First-principles data

At the DFT-r2SCAN level, ZrTiAg2Cu2In2 in P-4m2, No. 115 (in the ZrTiPd2Cu2In2 lattice) shows an avg. NN distance rNN of 2.752 angstrom and a ⟨d⟩ from the Ag site to its 14 NNs of 2.958 angstrom.
According to DFT-r2SCAN, Na2AgTlBr6 in R3, No. 146 has a mass density of 4.697 g/cm3, an avg. NN distance rNN of 2.814 angstrom, a lattice constant a of 7.269 angstrom, a unit cell dimension c of 19.41 angstrom and an average distance between Br and its 4 nearest neighbours of 2.901 angstrom.